First-principles data

formula	space group	method	mean O-site bond distance (CN = 6) [Å]
Ca6Se3O2	C2/m	HSE06	2.575